[Monte Carlo on r²SCAN's valleys] CaCd2As2 [P-3m1], bands: r2scan, direction: fastest, kelvin: 300, field: 100, length: 50: maximum drift velocity of electrons = 1.92 10⁷ cm/s, field at which electrons reach 90% of their maximum velocity = 11 kV/cm, field at the electrons' peak velocity = 15 kV/cm, fall of the electrons' velocity between the field of its maximum and twice that field = 23 %, mean velocity of electrons over their first 50 nm at 100 kV/cm = 4.10 10⁷ cm/s, electron mobility along the field by Monte Carlo = 2200 cm²/(V s)
[ensemble Monte Carlo (on r²SCAN's valleys corrected by HSE06)] strontium tin oxide (SrSnO2) [No. 59] (remark: with the atoms held under strain, still rising where the simulation ends): maximum drift velocity of electrons = 1.38 10⁷ cm/s
[ensemble Monte Carlo (on r²SCAN's valleys corrected by HSE06, with an input set by hand)] lithium beryllium phosphide (LiBeP) [No. 129], bands: hse06, direction: fastest, kelvin: 300, field: 100, length: 50, screening: 0.0171 (remark: with an input chosen by hand): maximum drift velocity of electrons = 1.668 10⁷ cm/s, field at which electrons reach 90% of their maximum velocity = 27 kV/cm, field at the electrons' peak velocity = 42 kV/cm, fall of the electrons' velocity between the field of its maximum and twice that field = 23 %, drift velocity of electrons at 100 kV/cm = 1.17 10⁷ cm/s, mean energy of electrons at 100 kV/cm = 0.371 eV
[ensemble Monte Carlo (on r²SCAN's valleys corrected by HSE06, with an input set by hand)] chalcopyrite As2BeGe, bands: hse06, direction: fastest, kelvin: 300, field: 100, length: 50, height: 0.6 (remark: with an input chosen by hand): maximum drift velocity of electrons = 0.78 10⁷ cm/s, field at which electrons reach 90% of their maximum velocity = 23 kV/cm, fall of the electrons' velocity between the field of its maximum and twice that field = 10 %, drift velocity of electrons at 100 kV/cm = 0.68 10⁷ cm/s, mean energy of electrons at 100 kV/cm = 0.305 eV, mean velocity of electrons over their first 50 nm at 100 kV/cm = 1.11 10⁷ cm/s
[ensemble Monte Carlo (on r²SCAN's valleys corrected by HSE06)] Mg2ZnO3 [P-3m1]: maximum drift velocity of electrons = 2.39 10⁷ cm/s, field at which electrons reach 90% of their maximum velocity = 520 kV/cm, electron mobility along the field by Monte Carlo = 220 cm²/(V s), mean energy of electrons at 300 kV/cm = 0.084 eV, mean velocity of electrons over their first 50 nm at 300 kV/cm = 1.60 10⁷ cm/s, drift velocity of electrons at 300 kV/cm = 1.65 10⁷ cm/s
[ensemble Monte Carlo (on r²SCAN's valleys corrected by HSE06, with an input set by hand)] weberite Ca2O7Sb2, bands: hse06, direction: fastest, kelvin: 300, field: 100, length: 50, mass: 0.4 (remark: with an input chosen by hand): maximum drift velocity of electrons = 1.856 10⁷ cm/s, field at which electrons reach 90% of their maximum velocity = 630 kV/cm, drift velocity of electrons at 100 kV/cm = 0.56 10⁷ cm/s, mean energy of electrons at 100 kV/cm = 0.046 eV, mean velocity of electrons over their first 50 nm at 100 kV/cm = 0.54 10⁷ cm/s, electron mobility along the field by Monte Carlo = 68 cm²/(V s)
[ensemble Monte Carlo (on r²SCAN's valleys corrected by HSE06, with an input set by hand)] chalcopyrite BeP2Sn, bands: hse06, direction: fastest, kelvin: 300, field: 100, length: 50, height: 0.45 (remark: with an input chosen by hand): maximum drift velocity of electrons = 1.343 10⁷ cm/s, field at which electrons reach 90% of their maximum velocity = 50 kV/cm, fall of the electrons' velocity between the field of its maximum and twice that field = 12 %, drift velocity of electrons at 100 kV/cm = 1.32 10⁷ cm/s, mean energy of electrons at 100 kV/cm = 0.263 eV, mean velocity of electrons over their first 50 nm at 100 kV/cm = 1.64 10⁷ cm/s
[ensemble Monte Carlo (on r²SCAN's valleys corrected by HSE06, with an input set by hand)] BLiS2 [No. 122], bands: hse06, direction: fastest, kelvin: 300, field: 100, length: 50, alpha: 0.34 (remark: with an input chosen by hand): maximum drift velocity of electrons = 2.00 10⁷ cm/s, field at which electrons reach 90% of their maximum velocity = 140 kV/cm, field at the electrons' peak velocity = 190 kV/cm, fall of the electrons' velocity between the field of its maximum and twice that field = 23 %, drift velocity of electrons at 100 kV/cm = 1.51 10⁷ cm/s, mean energy of electrons at 100 kV/cm = 0.088 eV